DFT results

At the r²SCAN level, the (331) surface plane of YAs (yttrium arsenide) (F-43m, cubic) (remark: may be polar) shows a surface energy γ of 1.02 J/m^2.

According to r²SCAN, the (131) surface of La3MnFe2C6 (Amm2) has a surface energy γ of 1.28 J/m^2.

According to r²SCAN+rVV10, the (101) surface plane of sodium cadmium indium antimonide NaCdInSb2 (P2/m, monoclinic) has a surface energy γ of 0.42 J/m^2.

At the r²SCAN level, Ti4ON4(31-2) surface (Cm, monoclinic) shows a surface energy γ of 1.32 J/m^2.

According to r²SCAN+rVV10, the (101) surface plane of mercury zinc telluride Hg3ZnTe4 (I-42m, tetragonal) has a surface energy γ of 0.36 J/m^2.

At the r²SCAN level, the (100) surface of ZrRuSb (F-43m) shows a surface energy γ of 1.43 J/m^2.

According to r²SCAN+rVV10, the (0001) surface plane of hafnium tin selenide HfSnSe3 (R-3, rhombohedral) has a surface energy γ of 0.23 J/m^2.

At the r²SCAN level, the (01-15) surface of Mg2HfZrO6 (R3) shows a surface energy γ of 1.33 J/m^2.